Simulation summary

r2SCAN+rVV10 predicts that the reaction O-H* + Mn(iPr-amd)2 → O-Mn(iPr-amd)* + HiPr-amd (first ligand exchange; iPr-amd = N,N'-diisopropylacetamidinato) on α-cristobalite SiO2(101) with 4.9 single silanols per nm² (1.63 nm² cell) (remark: a second program differs on some of this step's energies) has a length of the new Mn-O bond in the product of 1.91 Å.